When ThMgAl [#139] is calculated with r2SCAN meta-GGA, the rigidity modulus is 42.5 GPa and the Young modulus is 105 GPa.
We ran r2SCAN meta-GGA on YAl₂Ge₂ [#164] and found that its rigidity modulus is 41 GPa and its Young modulus is 104 GPa.
We ran r2SCAN+rVV10 on Rb₃IrBr₆ [#14] and found that its rigidity modulus is 6 GPa and its Young modulus is 16 GPa.
We ran r2SCAN+rVV10 on KAl(CO₃)₂ [#167] and found that its rigidity modulus is 40 GPa and its Young modulus is 102 GPa.
When V₂WRe₂ [#107] (treated as non-magnetic) is calculated with r2SCAN meta-GGA, the rigidity modulus is 149 GPa and the Young modulus is 385 GPa.
We ran r2SCAN meta-GGA on SrCoIn₅ [#123] and found that its rigidity modulus is 35 GPa and its Young modulus is 86 GPa.
We ran DFT (PBE) on LaNiPt₄ [#187] and found that its rigidity modulus is 66.7 GPa and its Young modulus is 177 GPa.
When K₃CeF₆ [#14] is calculated with r2SCAN+U, the rigidity modulus is 12.2 GPa and the Young modulus is 32 GPa.
When antiferroelectric potassium cyanide is calculated with r2SCAN meta-GGA, the rigidity modulus is 6 GPa and the Young modulus is 16 GPa.
We ran r2SCAN+U on Mn3Si3B2O12 [Ia-3d] and found that its rigidity modulus is 78 GPa and its Young modulus is 208 GPa.
We ran r2SCAN+rVV10 on Nd₂TiNb₂O₁₀ [#14] and found that its rigidity modulus is 62 GPa and its Young modulus is 167 GPa.
When beta-cobalt aluminide is calculated with r2SCAN meta-GGA, the rigidity modulus is 136 GPa and the Young modulus is 326 GPa. When CoAl (Pm-3m) is measured, the Young's modulus is 300 GPa (B2, 250 K).
We ran r2SCAN meta-GGA on CrSiP₂N₆ [#15] and found that its rigidity modulus is 137 GPa and its Young modulus is 341 GPa.
When CuScSe₂ [#156] is calculated with r2SCAN+rVV10, the rigidity modulus is 32 GPa and the Young modulus is 84 GPa.
We ran r2SCAN meta-GGA on CeRe₅B₄ [#10] and found that its rigidity modulus is 127 GPa and its Young modulus is 326 GPa.
When potassium hexafluoroarsenate [#148] is calculated with r2SCAN+rVV10, the rigidity modulus is 15 GPa and the Young modulus is 37 GPa.